First-principles data

Within r2SCAN with half a core hole, an O atom (of a hydroxyl; neighbours In at 2.23 Å (which has 6 O), In at 2.25 Å (6 O), In at 2.36 Å (6 O); H at 0.989 Å; 0.99 Å from the defect) at interstitial H (charge +1; as a hydroxyl; nearest metals In at 2.6 Å, In at 2.7 Å, In at 2.8 Å, In at 2.9 Å and In at 3.0 Å) in amorphous In-Ga oxide (In:Ga = 3:1) (remark: such values missed their lab check; a learned potential made the glass; includes a lasting rearrangement of the glass) is found to have an O K-edge XANES onset shift (same atom, with defect minus without) of 2.03 eV and an O K-edge XAS centroid shift vs. the same atom in the defect-free structure of 1.71 eV. An O atom (of a hydroxyl; neighbours Ga at 1.93 Å (which has 4 O), Ga at 2.05 Å (5 O), In at 2.57 Å (5 O); H at 0.982 Å; 0.98 Å from the defect) at interstitial H (charge +1; as a hydroxyl; nearest metals Ga at 2.3 Å, Ga at 2.5 Å, In at 3.2 Å, Ga at 3.4 Å and In at 3.5 Å) in amorphous InGaZnO4 (cooled at 270 K/ps) was studied in r2SCAN with half a core hole (remark: such values missed their lab check; a learned potential made the glass; includes a lasting rearrangement of the glass), where its O K-edge XANES onset shift (same atom, with defect minus without) equals 1.72 eV and its O K-edge XAS centroid shift vs. the same atom in the defect-free structure equals 1.07 eV. An O atom (neighbours Zn at 1.99 Å (which has 4 O), In at 2.06 Å (4 O), In at 2.18 Å (5 O), In at 2.44 Å (5 O); 2.7 Å from the defect) at an O vacancy (charge 0; the missing O was bonded to 2 In and 1 Zn; nearest metals Zn at 1.6 Å, In at 1.9 Å, In at 2.3 Å, Zn at 2.7 Å and Zn at 3.1 Å) in a-In-Zn-O (cation ratio In:Zn = 1:3) was studied in r2SCAN with a full core hole (remark: such values missed their lab check; a learned potential made the glass; it may ionize in a larger cell), where its O K-edge XANES onset shift (same atom, with defect minus without) equals -0.51 eV and its O K-edge XAS centroid shift vs. the same atom in the defect-free structure equals -0.05 eV. An O atom (neighbours Zn at 1.89 Å (which has 4 O), Zn at 1.99 Å (5 O), In at 2.15 Å (5 O), In at 2.39 Å (4 O); 3.57 Å from the defect) at an O vacancy (charge 0; the missing O was bonded to 2 In and 1 Ga; nearest metals In at 1.7 Å, In at 1.9 Å, Ga at 2.3 Å, In at 3.3 Å and In at 3.7 Å) in amorphous In-Ga-Zn oxide (In:Ga:Zn = 3:1:2) was studied in r2SCAN with half a core hole (remark: such values missed their lab check; a learned potential made the glass; it may ionize in a larger cell), where its O K-edge XANES onset shift (same atom, with defect minus without) equals 0.01 eV and its O K-edge XAS centroid shift vs. the same atom in the defect-free structure equals 0.02 eV.